Calculated properties

PBEsol on r²SCAN geometries gives the model's 25 Ta atoms bonded to six N in the electrode in a stack of amorphous Al<sub>2</sub>O<sub>3</sub> sandwiched between TaN(001) electrodes (remark: atoms' shifts narrowly missed their lab check; one small model of the interface; the stack has a lower, rebuilt form) an initial-state ⟨ΔE<sub>B</sub>⟩ of Ta 4f referenced to the mean line inside the electrode of -0.08 eV, a Ta 4f ΔBE (initial state, min) vs. the electrode-interior average of -0.48 eV and a maximum Ta 4f initial-state CLS with respect to the average line position in the electrode interior of 0.33 eV.